| crystal | case | method | remark | reaction energy (from the separated reactants to the adsorbed products) [eV] |
|---|---|---|---|---|
| clean (0001) surface of ruthenium | reaction MoO2Cl2 → MoOCl2* + O* at a full inhibitor layer of butanethiol (bound by BuSH → C4H9S* + ½ H2; 5.7 per nm²), less one molecule per cell,, 1.57 nm² cell | optB88-vdW//r2SCAN+rVV10 | not checked against measurements; the inhibitors move aside, over an unknown barrier | -1.81 |
| clean (110) surface of molybdenum | reaction [CH3S]* + Mo(CO)6 → [CH3S]Mo(CO)5* + CO at a full inhibitor layer of methanethiol (bound by MeSH → CH3S* + ½ H2; 7.8 per nm²), less one molecule per cell,, 1.54 nm² cell | optB88-vdW//r2SCAN+rVV10 | not checked against measurements | 0.15 |